Calculations on a sheet of HfZrTaSe6 (+1.5% biaxial strain in its plane) with DFT-LDA yield a theoretical band gap of 0.00 eV.
Calculations on Sc2TaNbO8 (P2, No. 3) with HSE yield a theoretical band gap of 5.26 eV.
With TPSS, we obtain for MnFePtNi (Pmmm, No. 47) a theoretical band gap of 0.00 eV.
With GFN1-xTB (tight binding), we obtain for GeSi5N8 (I-4, No. 82) (+4.5% biaxial strain in the (100) plane) a theoretical band gap of 2.82 eV.